Computed values

crystal	symmetry	case	method	λ	electron MFP at 300 K [nm]	lab value
intermetallic CuAl	Pm	-	DFT (PBEsol)	0.303	13.30	-
MoAgNi2	Pmm2	on the lattice of MoRuNi2	DFT (r2SCAN)	1.363	1.712	-
AlGa2Ge2IrSc3	Amm2	-	DFT (r2SCAN)	0.268	8.361	-
vanadium	Im-3m	-	DFT (PBEsol)	1.577	1.597	electron–phonon coupling constant = 0.6 (empirical, from tunnelling or Tc measurements)